compound  space group  case  method  remark  result
In6PSb5  Pmm2  -  HISS  -  calculated band-gap energy 0.48 eV
In5NP3As  Imm2, No. 44  -  PET-OMAD-S (machine-learned potential)  -  B0 72 GPa
AlB2-type TiB2  -  -  HSEsol+SOC  -  electronic density of states near the Fermi level (within about 0.4 eV) 0.109 states/eV per atom
Sr3CaS4  P4/mmm, No. 123  biaxially strained by +3% in the (100) plane  DD-RSH-CAM  -  calculated direct band gap 4.235 eV
MnRh  R-3m, No. 166  -  r2SCAN meta-GGA  not the ground state; doubtful  softest optical mode frequency at q = 0 (negative if unstable) 97.14 1/cm
Zn2PBr  I-42d, No. 122  under uniaxial strain of -1% in the [001] direction  RS-DDH  -  calculated direct band gap 3.041 eV
InGaAlN3  P3m1  -1% biaxial strain in the (11-20) plane  HSE06 hybrid DFT  -  calculated band-gap energy 2.00 eV
Al4AsBi3  Pmm2  on the lattice of Al4AsSb3  HISS  -  calculated direct band gap 1.069 eV
BaIrNiCu  R3m  -  MACE-MPA-0 (machine-learned potential)  -  Voigt–Reuss–Hill shear modulus 31.18 GPa; E_VRH 82.52 GPa; stiffness matrix element C11 194.1 GPa; stiffness matrix element C12 83.29 GPa; stiffness matrix element C13 21.36 GPa; stiffness matrix element C33 111.5 GPa
MnTiF6  Fm-3m  -2% uniaxial strain along [111]  DD-RSH-CAM  -  maximum site-projected spin moment 4.565 Bohr magnetons
Zn2MgN2  P-3m1, No. 164  biaxially strained by +2% in the (0001) plane  PBEsol on HSE06 bands + spin-orbit coupling  -  one-third of the trace of the electron mobility tensor at room temperature 842.6 cm2/V·s; average electron mobility in the strained plane at room temperature 827.6 cm2/V·s; electron mobility μ⊥ (perpendicular to the strained plane, T = 300 K) 872.7 cm2/V·s
Na2LiAs  P63/mmc  -  LDA (VWN)  -  electron band mass 0.08 m_e
Al2GaN3  P4/nmm, No. 129  biaxially strained by +2.4% in the (110) plane  BLYP  -  mean atomic volume 9.4 Å3/atom
BaTeBr  Immm, No. 71  -  optPBE-vdW  -  calculated direct band gap 0.819 eV
AgCuSc2Se4  Cm, No. 8  -  HSE06 hybrid DFT  -  calculated band-gap energy 1.90 eV
KGaF3  P-1  -  DFT (PBEsol)  -  Voigt–Reuss–Hill shear modulus 8.29 GPa; E_VRH 21.12 GPa; maximum zone-centre vibrational frequency of the computational cell 571.9 1/cm; isotropic Poisson ratio (VRH) 0.274; longitudinal wave velocity of the polycrystalline aggregate 2.907 km/s; polycrystalline transverse sound velocity 1.623 km/s